According to PET-OMAD-S (machine-learned potential), Te at the P position (Te_{P}) in CaIrNiP2 (I-4m2, tetragonal) (site fraction 1/10) has a substitution energy of 1.44 eV.
At the MGGAC level, ordered Cs0.5Li0.5I (001) (Immm, orthorhombic) (8.6 Å thick film) shows an electron affinity of 1.19 eV.
At the HISS level, Cd2HgTe3 (Cc) shows a theoretical band gap of 1.27 eV.
At the DFT (r2SCAN) level, Sr2In2O5 (100) (C2/m, monoclinic) (19.2 Å thick film) shows a surface energy of 0.68 J/m².
At the hybrid DFT (HSE06) level, AgH2SO5 (P-1) shows a theoretical gap between filled and empty levels of 0.000 eV.
At the DFT-PBEsol level, the (101) surface of FeCo3Ga2 (P4/mmm) (5.4 Å film) shows a work function of 4.29 eV.
At the hybrid DFT (HSE06) level, CsSiTe3 (Cc, monoclinic) shows a lattice constant a of 8.757 Å, a lattice constant b of 14.11 Å and a lattice constant c of 13.65 Å.
According to DFT (r2SCAN), the (010) surface of HfCrSi (Pnma) (3.4 Å film) has a mean distance to the nearest neighbour of 2.308 Å, a distance between the film's outermost nuclei of 2.113 Å and a shortest distance between two atoms of 1.905 Å.
At the hybrid DFT (HSE06) level, Ag4Zn2Sn2S2Te5I (P1, triclinic) (far configuration) shows a theoretical gap between filled and empty levels of 0.502 eV.
According to DFT (r2SCAN), In6AsP5 (P31m, trigonal) has a formation energy of -0.37 eV per atom.
According to DFT-PBEsol, Sc9ZrIn2 (P4/mmm, tetragonal) has an elastic constant C33 of 97.35 GPa, an elastic constant C44 of 48.06 GPa and a Poisson's ratio (Hill average) of 0.264.
According to HISS, InZnVF6 (11-20) (P312, trigonal) (8.0 Å thick film) has an ionization potential of 7.42 eV.